DFT results

## WMoS4 [P-6m2], +2% biaxial strain in the (0001) plane
PBE+D3(BJ) results
lattice parameter a: 3.214 Å
c-axis lattice parameter: 12.02 Å
calculated density: 6.302 g/cm^3
average nearest-neighbour interatomic distance: 2.417 Å
d_min(Mo–first shell): 2.414 Å
distance from Mo to its farthest first-shell neighbor: 2.414 Å

## Hf2TiVO8 [Cm], +2.4% biaxial strain in the (001) plane
DFT (PBEsol) results
lattice parameter a: 13.07 Å
unit cell dimension b: 3.946 Å
c-axis lattice parameter: 6.592 Å
calculated density: 5.979 g/cm^3
average nearest-neighbour interatomic distance: 1.893 Å
d_min(V–first shell): 1.665 Å

## rutile (O2Ti), at a pressure of 4.5 GPa
DFT (PBE) results
lattice parameter a: 4.608 Å
c-axis lattice parameter: 2.959 Å
calculated density: 4.221 g/cm^3
average nearest-neighbour interatomic distance: 1.954 Å
experiment: O2Ti (rutile, P42/mnm) at ambient pressure: a = 4.589, c = 2.956 Å (powder, XRD Rietveld), density = 4.25 g/cm³

## GaPd3 [Pm-3m, #221]
DFT (PBE) results
lattice parameter a: 3.921 Å
calculated density: 10.71 g/cm^3
average nearest-neighbour interatomic distance: 2.773 Å

## Na5RbS6 [Amm2, #38], -1.5% equibiaxial strain in (010)
DFT-LDA results
lattice parameter a: 5.139 Å
unit cell dimension b: 13.48 Å
c-axis lattice parameter: 7.697 Å
calculated density: 2.446 g/cm^3
average nearest-neighbour interatomic distance: 2.480 Å
d_min(S–first shell): 2.115 Å

## Na2NbO6Ta [Amm2, #38], uniaxial strain ∥ [010]: +0.8%
DFT (PBE) results
lattice parameter a: 7.894 Å
unit cell dimension b: 5.682 Å
c-axis lattice parameter: 5.669 Å
calculated density: 5.431 g/cm^3
average nearest-neighbour interatomic distance: 2.038 Å
d_min(Ta–first shell): 1.932 Å

## Zr2Ni8AgGa [R3m], -3% biaxial strain in the (0001) plane
DFT (PBE) results
lattice parameter a: 4.684 Å
c-axis lattice parameter: 24.21 Å
calculated density: 8.982 g/cm^3
average nearest-neighbour interatomic distance: 2.484 Å
d_min(Zr–first shell): 2.747 Å
distance from Zr to its farthest first-shell neighbor: 2.981 Å

## Ga6InN8Y [C2/m, #12]
r2SCAN meta-GGA results
lattice parameter a: 9.586 Å
unit cell dimension b: 4.517 Å
c-axis lattice parameter: 8.876 Å
calculated density: 7.153 g/cm^3
average nearest-neighbour interatomic distance: 2.069 Å
lattice angle β of the conventional cell: 117.5 °